Simulation summary

* Mg₃Pt₁₂Ag (No. 123), neutral V_Pt (site 3 of 5), 32-atom host supercell: HSE06 average DOS within approximately ±0.4 eV of the Fermi level 0.600 states/eV per atom
* Sc4HfTiO10 (Amm2): SCAN (remark: doubtful: it includes the strain energy of another functional's geometry) formation energy referenced to the Cmcm phases of Sc₂TiO₅ and Sc₂HfO₅ 1.559 meV/atom
* PtSe₂Br₂, 2D form: LDA ionization energy 6.1 eV
* Fe₂CoNi₃ (No. 164): r2SCAN average DOS within approximately ±0.2 eV of the Fermi level 0.922 states/eV per atom, spin polarisation in the vicinity of the Fermi level -70.70 %, largest atomic spin magnetic moment 2.881 μ_B
* HfVCo₄ (No. 216), neutral v_Hf, pure-element reservoirs, 24-atom supercell: SevenNet-0 (machine-learned potential) ΔE_f 3.3 eV
* Na3ScF6 (P21/c), (001) surface, 12.2 Å film: r2SCAN surface formation energy 0.5 J/m^2
* MgNbCo2 (Fm-3m): r2SCAN volume per atom 14 Å³ per atom
* In₃Ga₂AlAs₆ (No. 25), neutral V_Ga, 24-atom host supercell: PBEsol theoretical HOMO-LUMO gap 0.000 eV
* Cs₂LiTlCl₆ (No. 225), Na_Li, substituted fraction x = 1/4: r2SCAN substitution energy -0.1 eV
* (100)-oriented rutile VO₂ surface (No. 136), film thickness 4.5 Å: r2SCAN surface formation energy 0.9 J/m^2
* Ta₅Si₃ (No. 69), Au_Ta (site 1 of 3), substituted fraction x = 1/20: LDA average DOS within approximately ±0.4 eV of the Fermi level 0.407 states/eV per atom
* IrPdCuGa (No. 216), neutral V_Ga, pure-element reservoirs, 32-atom supercell: HSE06 (remark: doubtful: it includes the strain energy of another functional's geometry) ΔE_f 4.4 eV